YbBi₂O₄I [#123], neutral Vac_Yb, 32-atom cell | HISS | density of states N(E) averaged over approximately EF ± 0.4 eV 0.463 states/eV per atom
Ta2Nb4As3P3 [Imm2] | GGA-PBEsol | density of states N(E) averaged over approximately EF ± 0.4 eV 0.234 states/eV per atom
Mg₂Pt₅P₂ [#123] | HSE | density of states N(E) averaged over approximately EF ± 0.4 eV 0.172 states/eV per atom
V6MoFe [Pm-3], neutral Fe vacancy, 32-atom cell | r²SCAN | density of states N(E) averaged over approximately EF ± 0.4 eV 1.144 states/eV per atom
MnSn₂ [#140] | HSE | density of states N(E) averaged over approximately EF ± 0.4 eV 0.445 states/eV per atom | spin polarization P close to the Fermi level -22.30 % | maximum site-projected spin moment 4.263 Bohr magnetons; vs experiment: ordered moment = 2.33 μB (tetragonal, for Mn, 4.2 K)
Fe2CoGe [F-43m], Mo substituting for Ge, 12.5% Mo | r2SCAN+rVV10 | density of states N(E) averaged over approximately EF ± 0.4 eV 0.564 states/eV per atom | spin polarization P close to the Fermi level -29.36 % | total spin moment per cell 46.03 Bohr magnetons | maximum site-projected spin moment 2.944 Bohr magnetons
BaPt₄Pd₈ [#12] | GGA-PBEsol | density of states N(E) averaged over approximately EF ± 0.4 eV 1.193 states/eV per atom
Sc₈SiAs₃Te₄ [#166], neutral Vac_As, 32-atom cell | r²SCAN | density of states N(E) averaged over approximately EF ± 0.4 eV 0.450 states/eV per atom
SrLa₂InN [#10] | r²SCAN | density of states N(E) averaged over approximately EF ± 0.4 eV 0.496 states/eV per atom
Y₂AsSb [#166], Pb_Y, 1 in 14 | HISS | density of states N(E) averaged over approximately EF ± 0.4 eV 0.171 states/eV per atom
TaNbCAs [#187], Bi_As (next to 6 Nb), 1 in 8 | r2SCAN+rVV10 | density of states N(E) averaged over approximately EF ± 0.4 eV 0.334 states/eV per atom
Cd₂InVAs₄ [#82], W_V, 1 in 4 | GGA-PBEsol | density of states N(E) averaged over approximately EF ± 0.4 eV 0.284 states/eV per atom